{"formula": "bilayer of ZrSSe (S-Zr-Se from the bottom) on ZrSSe (Se-Zr-S from the bottom) in AcB AcB stacking", "case": "stacking sequence read from the bottom up, capital letters denote anions", "xc": "DFT (LDA)", "remark": "not checked against measurements", "energy of this stacking minus that of AcB CbA stacking [meV per unit cell]": -37.79, "perpendicular distance between facing atomic planes of neighbouring layers [Å]": 2.782, "frequency of the shearing vibration between rigid layers [cm-1]": 18.6, "layer-breathing mode (LBM) frequency for rigid layers [cm-1]": 40.1}